Relaxed structures from a DFT study of these cases:
- the Si-Cl pair (Si on Mo's site and Cl on Mo's site) in Mo (Im-3m); 108-site supercell
- Si on Mo's site in Mo (Im-3m); 108-site supercell
- Cl on Mo's site in Mo (Im-3m); 108-site supercell

They can include metastable forms, forms that only their symmetry keeps from distorting, and reference structures, such as a clean host or a free molecule. Many lattices were held, and may come from another functional. Learned potentials proposed many of the starting structures, and made any amorphous part.

A supercell with Si in place of Mo and Cl in place of Mo (1 Cl, 106 Mo and 1 Si atoms), relaxed in r2SCAN:
108
Lattice="0 -9.4647 -9.4647 9.4647 -9.4647 0 -9.4647 -9.4647 0" pbc="T T T"
Mo -0.001 -28.385 -9.461
Mo 3.141 -22.089 -9.46
Mo 6.324 -18.911 -9.451
Mo 0.002 -15.774 -9.461
Mo 3.156 -15.774 -9.462
Mo 1.541 -23.664 -7.885
Si -1.632 -23.632 -7.917
Mo -4.737 -20.503 -7.886
Mo -1.585 -20.531 -7.892
Mo 1.58 -20.505 -7.889
Mo 4.733 -20.504 -7.882
Mo -7.888 -17.363 -7.881
Mo -4.728 -17.358 -7.892
Mo -1.578 -17.363 -7.886
Mo 1.579 -17.354 -7.885
Mo 4.73 -17.35 -7.884
Mo 7.893 -17.335 -7.893
Mo -4.737 -14.192 -7.893
Mo -1.577 -14.2 -7.885
Mo 1.591 -14.197 -7.888
Mo 4.767 -14.195 -7.889
Mo -1.581 -11.044 -7.891
Mo 1.584 -11.046 -7.891
Mo -3.162 -22.078 -6.317
Mo 3.149 -22.081 -6.311
Mo -0.027 -22.032 -6.315
Mo -3.156 -18.928 -6.31
Mo 0.003 -18.929 -6.308
Mo 3.155 -18.929 -6.314
Mo 6.311 -18.923 -6.311
Cl -9.011 -15.834 -6.25
Mo -6.229 -15.767 -6.318
Mo -3.15 -15.773 -6.311
Mo 0.004 -15.775 -6.309
Mo 3.162 -15.776 -6.308
Mo 6.311 -15.776 -6.309
Mo -3.156 -12.619 -6.312
Mo 0.002 -12.624 -6.31
Mo 3.156 -12.623 -6.311
Mo -0.032 -9.519 -6.315
Mo 3.156 -9.473 -6.31
Mo -1.579 -20.495 -4.73
Mo 1.578 -20.511 -4.733
Mo -4.729 -17.363 -4.722
Mo -1.577 -17.352 -4.732
Mo 1.582 -17.358 -4.726
Mo 4.733 -17.349 -4.736
Mo -7.888 -14.203 -4.721
Mo -4.728 -14.192 -4.727
Mo -1.578 -14.199 -4.721
Mo 1.579 -14.199 -4.731
Mo 4.73 -14.2 -4.734
Mo 7.893 -14.191 -4.75
Mo -1.581 -11.057 -4.728
Mo 4.739 -11.05 -4.734
Mo -4.734 -11.036 -4.734
Mo 1.588 -11.045 -4.723
Mo -1.569 -7.905 -4.715
Mo 1.568 -7.895 -4.724
Mo -0.001 -22.088 -3.164
Mo -0.002 -18.93 -3.154
Mo -3.156 -15.774 -3.157
Mo 0.003 -15.776 -3.156
Mo 3.155 -15.77 -3.156
Mo 6.311 -15.773 -3.161
Mo -6.315 -12.617 -3.157
Mo -3.162 -12.609 -3.155
Mo 0.003 -12.62 -3.154
Mo 6.324 -12.634 -3.174
Mo -6.302 -9.467 -3.153
Mo 0.001 -9.466 -3.153
Mo 3.155 -9.468 -3.152
Mo -3.143 -9.45 -3.17
Mo 3.164 -12.62 -3.15
Mo 6.309 -9.473 -3.146
Mo -0.032 -6.305 -3.101
Mo 3.156 -6.309 -3.147
Mo -1.579 -17.354 -1.59
Mo 1.578 -17.351 -1.573
Mo -4.737 -14.199 -1.581
Mo -1.585 -14.192 -1.553
Mo 1.58 -14.195 -1.579
Mo 4.733 -14.202 -1.581
Mo -7.892 -11.039 -1.581
Mo -4.73 -11.045 -1.574
Mo -1.579 -11.037 -1.583
Mo 1.569 -11.049 -1.571
Mo 4.727 -11.039 -1.58
Mo 7.888 -11.042 -1.578
Mo -4.734 -7.886 -1.583
Mo -1.581 -7.892 -1.563
Mo 1.588 -7.897 -1.574
Mo 4.739 -7.885 -1.569
Mo -1.581 -4.728 -1.576
Mo 1.584 -4.729 -1.574
Mo -0.027 -15.769 -0.052
Mo -3.162 -15.767 -0.007
Mo 3.149 -15.774 -0.003
Mo -6.307 -12.613 -0.007
Mo -3.166 -12.605 -0.014
Mo -0.01 -12.62 0
Mo 6.3 -12.608 -0.012
Mo -6.315 -9.463 -0.003
Mo -3.162 -9.464 -0.011
Mo 0.003 -9.466 0
Mo 3.164 -9.47 0
Mo -3.156 -6.307 -0.001
Mo 0.001 -3.151 -0.004

A supercell with Si in place of Mo and Cl in place of Mo (1 Cl, 106 Mo and 1 Si atoms), relaxed in r2SCAN:
108
Lattice="0 -9.4647 -9.4647 9.4647 -9.4647 0 -9.4647 -9.4647 0" pbc="T T T"
Mo 0.004 -25.228 -9.455
Mo 3.168 -22.079 -9.462
Mo -9.459 -18.927 -9.458
Mo 6.304 -18.927 -9.458
Mo -6.313 -15.779 -9.46
Mo -3.157 -15.774 -9.463
Mo 0.002 -15.774 -9.463
Mo 3.158 -15.779 -9.46
Mo 6.306 -15.763 -9.455
Mo 3.142 -12.614 -9.462
Mo -3.188 -22.064 -9.445
Mo 0.033 -22.064 -9.445
Mo 1.535 -23.662 -7.887
Mo -1.577 -20.559 -7.887
Mo -4.723 -20.516 -7.902
Mo 1.568 -20.516 -7.902
Mo 4.725 -20.504 -7.88
Mo -7.885 -17.352 -7.884
Mo -4.736 -17.363 -7.884
Mo -1.577 -17.373 -7.89
Mo 1.581 -17.363 -7.884
Mo 4.73 -17.352 -7.884
Mo 7.887 -17.317 -7.881
Mo -4.749 -14.204 -7.888
Mo -1.577 -14.202 -7.891
Mo 1.594 -14.204 -7.888
Mo 4.774 -14.197 -7.887
Mo -1.577 -11.03 -7.889
Mo 1.585 -11.04 -7.88
Si -1.577 -23.625 -7.822
Mo 0.008 -22.079 -6.29
Mo 3.153 -22.082 -6.31
Mo -3.152 -18.934 -6.313
Mo -0.003 -18.934 -6.313
Mo 3.155 -18.928 -6.309
Mo -6.311 -15.766 -6.309
Mo -3.158 -15.78 -6.309
Mo 0.003 -15.78 -6.309
Mo 3.157 -15.766 -6.309
Mo 6.303 -15.782 -6.302
Mo -3.159 -12.617 -6.325
Mo 0.004 -12.617 -6.325
Mo 3.156 -12.618 -6.31
Mo 6.302 -12.614 -6.29
Mo -3.151 -9.464 -6.306
Mo -0.004 -9.464 -6.306
Mo 3.155 -9.464 -6.309
Mo 0.006 -6.317 -6.302
Mo -1.577 -14.166 -4.78
Mo 7.887 -14.2 -4.767
Mo -1.577 -20.506 -4.727
Mo 1.585 -20.503 -4.74
Mo -4.737 -17.351 -4.733
Mo 1.583 -17.351 -4.733
Mo 4.73 -17.36 -4.734
Mo -1.577 -17.349 -4.734
Mo -7.886 -14.201 -4.73
Mo -4.73 -14.195 -4.731
Mo 1.575 -14.195 -4.731
Mo 4.731 -14.201 -4.73
Mo -4.724 -11.049 -4.722
Mo -1.577 -11.042 -4.733
Mo 1.569 -11.049 -4.722
Mo 4.725 -11.038 -4.74
Mo -1.577 -7.889 -4.73
Mo 1.58 -7.896 -4.734
Mo 0.002 -18.934 -3.16
Mo -3.162 -15.766 -3.151
Mo 0.008 -15.766 -3.151
Mo 3.156 -15.776 -3.158
Mo -6.326 -12.619 -3.158
Mo -3.173 -12.615 -3.171
Mo 0.018 -12.615 -3.171
Mo 3.172 -12.619 -3.158
Mo 6.313 -12.619 -3.153
Mo -6.306 -9.466 -3.151
Mo -3.151 -9.461 -3.153
Mo -0.004 -9.461 -3.153
Mo 3.152 -9.466 -3.151
Mo 6.307 -9.469 -3.16
Mo -3.155 -6.309 -3.154
Mo 0 -6.309 -3.154
Mo 3.154 -6.312 -3.158
Mo -0.003 -3.155 -3.153
Mo -1.577 -17.429 -1.572
Mo 1.578 -17.343 -1.576
Cl -1.577 -14.669 -1.567
Mo -4.77 -14.161 -1.576
Mo 1.615 -14.161 -1.576
Mo 4.732 -14.2 -1.578
Mo -1.577 -11.068 -1.58
Mo -7.887 -11.038 -1.58
Mo -4.728 -11.041 -1.576
Mo 1.573 -11.041 -1.576
Mo 4.732 -11.038 -1.58
Mo 7.887 -11.045 -1.577
Mo -4.734 -7.889 -1.579
Mo -1.577 -7.901 -1.578
Mo 1.579 -7.889 -1.579
Mo 4.732 -7.878 -1.576
Mo -1.577 -4.738 -1.592
Mo 1.578 -4.736 -1.578
Mo 6.312 -12.617 -0.002
Mo -6.308 -9.464 0
Mo -3.154 -9.463 -0.001
Mo -0.001 -9.463 -0.001
Mo 3.153 -9.464 0
Mo -0.002 -3.152 -0.002

A supercell with Si in place of Mo and Cl in place of Mo (1 Cl, 106 Mo and 1 Si atoms), relaxed in r2SCAN:
108
Lattice="0 -9.4647 -9.4647 9.4647 -9.4647 0 -9.4647 -9.4647 0" pbc="T T T"
Mo 0.001 -18.933 -9.463
Mo 6.309 -18.93 -9.462
Mo 0.001 -15.778 -9.46
Mo -3.155 -12.618 -9.462
Si -1.574 -23.664 -7.887
Mo 1.537 -23.66 -7.887
Mo -1.589 -20.552 -7.887
Cl -5.155 -20.488 -7.887
Mo 1.569 -20.505 -7.887
Mo 4.728 -20.508 -7.887
Mo -7.885 -17.351 -7.887
Mo -1.578 -17.371 -7.887
Mo 1.577 -17.352 -7.887
Mo 4.728 -17.354 -7.887
Mo -4.705 -17.304 -7.887
Mo 7.886 -17.319 -7.887
Mo -4.751 -14.195 -7.887
Mo -1.578 -14.196 -7.887
Mo 1.597 -14.199 -7.887
Mo 4.81 -14.239 -7.887
Mo -1.583 -11.028 -7.887
Mo 1.493 -11.043 -7.887
Mo 0.009 -22.079 -6.306
Mo -6.307 -18.926 -6.31
Mo -3.149 -18.911 -6.292
Mo 0.001 -18.933 -6.311
Mo 3.154 -18.928 -6.31
Mo -6.317 -15.775 -6.306
Mo -3.151 -15.76 -6.306
Mo 0.001 -15.778 -6.314
Mo 3.156 -15.772 -6.308
Mo 6.311 -15.794 -6.301
Mo -6.312 -12.621 -6.309
Mo -3.155 -12.618 -6.312
Mo -0.004 -12.626 -6.304
Mo 3.164 -12.621 -6.31
Mo 6.314 -12.633 -6.29
Mo -3.155 -9.466 -6.312
Mo -0.005 -9.458 -6.304
Mo 0.002 -6.312 -6.307
Mo 7.876 -14.185 -4.779
Mo -1.579 -20.506 -4.734
Mo 1.573 -20.51 -4.737
Mo -4.735 -17.358 -4.732
Mo -1.588 -17.365 -4.745
Mo 1.571 -17.35 -4.725
Mo 4.732 -17.348 -4.735
Mo -7.897 -14.202 -4.726
Mo -4.738 -14.197 -4.732
Mo -1.571 -14.207 -4.711
Mo 1.584 -14.197 -4.733
Mo 4.734 -14.191 -4.735
Mo -4.74 -11.038 -4.732
Mo -1.577 -11.042 -4.733
Mo 1.584 -11.039 -4.726
Mo 4.766 -11.046 -4.688
Mo -1.572 -7.88 -4.722
Mo 1.577 -7.884 -4.736
Mo -0.001 -22.082 -3.159
Mo -0.004 -18.933 -3.159
Mo 3.15 -18.926 -3.153
Mo -6.302 -15.772 -3.154
Mo -3.153 -15.775 -3.154
Mo 0.001 -15.774 -3.153
Mo 3.163 -15.772 -3.156
Mo -6.314 -12.625 -3.155
Mo -3.151 -12.624 -3.165
Mo -0.001 -12.617 -3.15
Mo 3.151 -12.625 -3.155
Mo -3.149 -9.461 -3.169
Mo -0.004 -9.468 -3.151
Mo 3.15 -9.461 -3.157
Mo -3.153 -6.31 -3.156
Mo 0.001 -6.309 -3.157
Mo 6.314 -12.624 -3.145
Mo 6.315 -9.461 -3.141
Mo -1.572 -17.344 -1.588
Mo 1.577 -17.349 -1.574
Mo -4.73 -14.191 -1.575
Mo 1.567 -14.202 -1.583
Mo 4.727 -14.197 -1.578
Mo -7.881 -11.039 -1.584
Mo -4.699 -11.046 -1.622
Mo -1.579 -11.042 -1.575
Mo 1.573 -11.045 -1.573
Mo 4.725 -11.038 -1.578
Mo 7.887 -11.042 -1.576
Mo -4.735 -7.893 -1.578
Mo -1.588 -7.901 -1.565
Mo 1.571 -7.885 -1.584
Mo 4.732 -7.883 -1.575
Mo -1.571 -4.742 -1.599
Mo 1.584 -4.732 -1.577
Mo -1.589 -14.185 -1.531
Mo -0.005 -18.922 -0.006
Mo 0.002 -15.777 -0.003
Mo 3.147 -15.775 -0.003
Mo -6.301 -12.621 0
Mo -3.151 -12.633 -0.02
Mo 0.009 -12.614 -0.004
Mo 3.153 -12.621 0
Mo -6.307 -9.461 0.001
Mo 3.154 -9.464 0.001
Mo -3.149 -9.446 -0.018
Mo -3.151 -6.295 -0.004
Mo 3.156 -6.307 -0.002
Mo 6.311 -6.329 -0.008
Mo -0.004 -3.161 -0.006

A supercell with Si in place of Mo and Cl in place of Mo (1 Cl, 106 Mo and 1 Si atoms), relaxed in r2SCAN:
108
Lattice="0 -9.4647 -9.4647 9.4647 -9.4647 0 -9.4647 -9.4647 0" pbc="T T T"
Mo -3.163 -22.093 -9.456
Mo 3.159 -22.086 -9.463
Mo 0.002 -18.929 -9.46
Mo -6.306 -15.773 -9.463
Mo 6.301 -15.766 -9.456
Mo 0.002 -9.465 -9.46
Si -1.395 -23.662 -7.887
Mo 1.551 -23.662 -7.887
Mo -4.757 -20.471 -7.887
Mo -1.58 -20.548 -7.887
Mo 1.581 -20.504 -7.887
Mo 4.734 -20.503 -7.887
Mo -7.883 -17.355 -7.887
Mo -4.73 -17.356 -7.887
Mo -1.579 -17.37 -7.887
Mo 4.707 -17.388 -7.887
Mo 1.576 -17.348 -7.887
Mo 7.885 -17.311 -7.887
Mo -4.743 -14.197 -7.887
Mo -1.576 -14.197 -7.887
Mo 1.562 -14.197 -7.887
Cl 5.064 -14.197 -7.887
Mo -1.579 -11.024 -7.887
Mo 1.576 -11.046 -7.887
Mo 0.019 -22.072 -6.297
Mo -6.312 -18.917 -6.309
Mo -3.149 -18.934 -6.305
Mo 0.002 -18.929 -6.314
Mo 3.153 -18.942 -6.309
Mo -6.306 -15.773 -6.311
Mo -3.153 -15.777 -6.308
Mo -0.006 -15.775 -6.309
Mo 3.152 -15.789 -6.295
Mo 6.301 -15.766 -6.319
Mo -6.306 -12.621 -6.311
Mo -3.153 -12.617 -6.308
Mo -0.006 -12.619 -6.309
Mo 3.152 -12.605 -6.295
Mo 6.301 -12.628 -6.319
Mo -3.149 -9.46 -6.305
Mo 0.002 -9.465 -6.314
Mo 0.019 -6.323 -6.297
Mo 7.885 -14.197 -4.773
Mo -1.582 -20.51 -4.735
Mo 1.576 -20.498 -4.724
Mo -4.729 -17.356 -4.729
Mo -1.569 -17.358 -4.726
Mo 1.589 -17.343 -4.741
Mo 4.735 -17.344 -4.741
Mo -7.883 -14.197 -4.729
Mo -4.73 -14.197 -4.728
Mo -1.579 -14.197 -4.715
Mo 1.576 -14.197 -4.736
Mo 4.707 -14.197 -4.696
Mo 1.589 -11.051 -4.741
Mo 4.735 -11.05 -4.741
Mo -4.729 -11.038 -4.729
Mo -1.569 -11.036 -4.726
Mo -1.582 -7.884 -4.735
Mo 1.576 -7.896 -4.724
Mo -0.001 -18.929 -3.155
Mo -6.312 -15.775 -3.168
Mo 0.002 -15.77 -3.156
Mo -6.312 -12.619 -3.168
Mo 0.002 -12.624 -3.156
Mo 6.315 -12.615 -3.16
Mo -6.306 -9.465 -3.155
Mo -3.157 -9.465 -3.155
Mo -0.001 -9.465 -3.155
Mo 3.159 -9.465 -3.155
Mo 6.308 -9.465 -3.155
Mo -3.149 -6.314 -3.16
Mo 0.002 -6.306 -3.154
Mo 0.002 -3.159 -3.154
Mo -3.149 -15.779 -3.15
Mo 3.153 -15.775 -3.142
Mo -3.149 -12.615 -3.15
Mo 3.153 -12.619 -3.142
Mo 1.576 -17.361 -1.586
Mo -1.582 -17.349 -1.574
Mo -4.757 -14.197 -1.613
Mo 1.581 -14.197 -1.581
Mo 4.734 -14.197 -1.581
Mo -7.876 -11.051 -1.568
Mo -4.73 -11.05 -1.569
Mo -1.582 -11.045 -1.574
Mo 1.576 -11.034 -1.586
Mo 4.735 -11.038 -1.581
Mo 7.896 -11.036 -1.584
Mo -4.729 -7.891 -1.581
Mo -1.569 -7.894 -1.584
Mo 1.589 -7.878 -1.568
Mo 4.735 -7.879 -1.569
Mo -1.579 -4.732 -1.595
Mo 1.576 -4.732 -1.574
Mo -1.58 -14.197 -1.536
Mo 0.019 -15.787 -0.013
Mo -6.312 -12.605 -0.015
Mo 0.019 -12.607 -0.013
Mo 6.311 -12.617 -0.002
Mo -6.312 -9.452 -0.001
Mo -3.149 -9.47 -0.004
Mo 3.153 -9.477 -0.001
Mo 6.315 -9.46 -0.004
Mo -3.153 -6.312 -0.002
Mo -0.006 -6.311 -0.001
Mo 3.152 -6.325 -0.015
Mo -0.006 -3.154 -0.001

A supercell with Si in place of Mo and Cl in place of Mo (1 Cl, 106 Mo and 1 Si atoms), relaxed in r2SCAN:
108
Lattice="0 -9.4647 -9.4647 9.4647 -9.4647 0 -9.4647 -9.4647 0" pbc="T T T"
Mo -3.153 -18.934 -9.461
Mo 6.311 -18.925 -9.461
Mo -0.002 -15.773 -9.463
Mo -0.002 -12.621 -9.463
Si -1.586 -23.662 -7.887
Cl 1.99 -23.662 -7.887
Mo -1.58 -20.554 -7.887
Mo -4.736 -20.508 -7.887
Mo 1.548 -20.471 -7.887
Mo 4.73 -20.503 -7.887
Mo -7.916 -17.388 -7.887
Mo -4.735 -17.355 -7.887
Mo -1.577 -17.368 -7.887
Mo 1.58 -17.354 -7.887
Mo 4.729 -17.351 -7.887
Mo 7.885 -17.305 -7.887
Mo -4.642 -14.197 -7.887
Mo -1.571 -14.197 -7.887
Mo 1.595 -14.197 -7.887
Mo 4.768 -14.197 -7.887
Mo -1.577 -11.026 -7.887
Mo 1.58 -11.04 -7.887
Mo -0.008 -22.055 -6.281
Mo 3.142 -22.082 -6.307
Mo -6.305 -18.931 -6.309
Mo -3.153 -18.934 -6.313
Mo -0.003 -18.918 -6.306
Mo 3.16 -18.927 -6.309
Mo 6.311 -18.925 -6.313
Mo -6.323 -15.777 -6.307
Mo -3.15 -15.78 -6.304
Mo -0.002 -15.773 -6.311
Mo 3.153 -15.775 -6.309
Mo 6.3 -15.776 -6.308
Mo -3.15 -12.614 -6.304
Mo -0.002 -12.621 -6.311
Mo 3.153 -12.619 -6.309
Mo 6.3 -12.618 -6.308
Mo -0.003 -9.476 -6.306
Mo -0.008 -6.339 -6.281
Mo 7.885 -14.197 -4.779
Mo -1.562 -20.517 -4.743
Mo 1.576 -20.512 -4.738
Mo -4.734 -17.356 -4.728
Mo -1.581 -17.36 -4.724
Mo 1.583 -17.354 -4.73
Mo 4.742 -17.356 -4.728
Mo -7.916 -14.197 -4.696
Mo -4.735 -14.197 -4.729
Mo -1.577 -14.197 -4.716
Mo 1.58 -14.197 -4.73
Mo 4.729 -14.197 -4.733
Mo -4.734 -11.038 -4.728
Mo -1.581 -11.034 -4.724
Mo 1.583 -11.04 -4.73
Mo 4.742 -11.038 -4.728
Mo -1.562 -7.877 -4.743
Mo 1.576 -7.882 -4.738
Mo -0.002 -18.929 -3.155
Mo 3.148 -18.929 -3.155
Mo -6.305 -15.775 -3.153
Mo -3.153 -15.771 -3.15
Mo -0.003 -15.779 -3.167
Mo 3.16 -15.775 -3.157
Mo 6.311 -15.771 -3.159
Mo -6.305 -12.619 -3.153
Mo -3.153 -12.623 -3.15
Mo -0.003 -12.615 -3.167
Mo 3.16 -12.619 -3.157
Mo 6.311 -12.623 -3.159
Mo -3.157 -9.465 -3.155
Mo -0.002 -9.465 -3.155
Mo 3.148 -9.465 -3.155
Mo 6.307 -9.465 -3.155
Mo -0.003 -6.314 -3.143
Mo -0.003 -3.151 -3.143
Mo -1.562 -17.341 -1.567
Mo 1.576 -17.347 -1.572
Mo -4.736 -14.197 -1.576
Mo 1.548 -14.197 -1.614
Mo 4.73 -14.197 -1.581
Mo -1.562 -11.053 -1.567
Mo -7.881 -11.04 -1.58
Mo -4.723 -11.038 -1.582
Mo 1.576 -11.047 -1.572
Mo 4.73 -11.038 -1.582
Mo 7.884 -11.034 -1.586
Mo -4.734 -7.891 -1.582
Mo -1.581 -7.896 -1.586
Mo 1.583 -7.89 -1.58
Mo 4.742 -7.892 -1.582
Mo -1.577 -4.732 -1.593
Mo 1.58 -4.732 -1.58
Mo -1.58 -14.197 -1.53
Mo -0.008 -15.804 -0.029
Mo 3.142 -15.777 -0.002
Mo -3.164 -12.618 -0.002
Mo -0.008 -12.59 -0.029
Mo 3.142 -12.617 -0.002
Mo 6.315 -12.614 -0.006
Mo -6.305 -9.467 -0.001
Mo -0.003 -9.453 -0.004
Mo 3.16 -9.463 -0.001
Mo -3.15 -6.316 -0.006
Mo 3.153 -6.31 0
Mo 6.3 -6.312 -0.002
Mo 3.153 -3.155 0
Mo -0.003 -0.012 -0.004
